compound	symmetry	functional	result
LuGe₃ (lutetium germanide)	Cmcm, orthorhombic	DFT-LDA	formation enthalpy -0.49 eV per atom
Ga₂KAsSe₂	P4̄m2, tetragonal	r2SCAN+rVV10	formation enthalpy -0.85 eV per atom
PtTl₂Se (platinum thallium selenide)	I4/mcm, tetragonal	r2SCAN+rVV10	calculated energy band gap 0.00 eV
BaCa₂Au₅ intermetallic	Cmmm, orthorhombic	r²SCAN	crystallographic density Dx 9.89 g cm⁻³; energy relative to competing phases 57 meV/atom; cohesive energy 3.67 eV per atom; density of states at the Fermi energy 0.25 per eV per atom